DFT results

Crystal & Case & Functional & Remark & Result \\
\hline
fluorinated m-HfO2(001) with 7.6 bridging F/nm² & F atom (bonded to Hf of the surface; F-surface Hf 2.01 Å) of reacted NF3 (split into NO (with O from the slab, with no bond to the surface) and 3 × F (on Hf)), coverage 0.95 per nm² & HSE06 ΔSCF on r2SCAN+rVV10 geometries & not checked against measurements; one of several forms of this termination; the surface is metastable, as it has a lower form; other products may be lower & F 1s binding energy minus that of F bonded to N in gaseous NF3 -5.15 eV \\
(101) surface of α-cristobalite SiO2 with a single-silanol density of 4.9 nm⁻² & etch step (*O)TiF3 + H2O(g) → *OH + TiF3(OH)(g) (H2O breaking the last Ti-O back bond; once the site has reacted with 2 HF; Ti in place of the reacting Si atom; the site also has a dative bond to *OH), 1.63 nm² cell & r2SCAN+rVV10 & this method missed its lab check on barriers; a higher saddle may lie on the way; the saddle covers only a later part of the step & barrier height ΔE‡ above the adsorbed pre-reaction complex 0.87 eV; saddle-point energy relative to the separated-reactant asymptote 0.25 eV; overall energy barrier (largest increase from any state to a subsequent one, including desorption) 1.45 eV \\